Calculated properties

compound & space group & functional & ΔHf [eV/atom] \\
\hline
La3LuAu4O4 & #107 & PBEsol & -2.2 \\